| Formula | Space group | Method | Result |
|---|---|---|---|
| TiTaNiPd | P4mm | r²SCAN | D(E$_{F}$) 0.49 per eV per atom |
| RbGe$_{3}$As$_{3}$ | Pnma | r²SCAN+rVV10 | energy offset between the first and second valence bands 0.00 eV |
| HfTa5Nb4 | P4/mmm | r²SCAN | bare plasma frequency ω$_{pl}$ 6.47 eV; root-mean-square Fermi velocity 4.76 ×10⁵ m/s; ρ$_{0}$ × λ 5.92 ×10⁻¹⁶ Ω m²; min. plasma freq. 4.40 eV; plasma frequency along the direction where it is highest 7.29 eV; product of resistivity and electron mean free path along the most favourable axis 4.61 ×10⁻¹⁶ Ω m² |
| Ti$_{5}$MnRu$_{4}$ | P4/mmm | r²SCAN | Curie temperature 448 K; MFA critical temperature T$_{c}$ 811 K; Curie–Weiss temperature 811 K; magnon energy bandwidth 404 meV |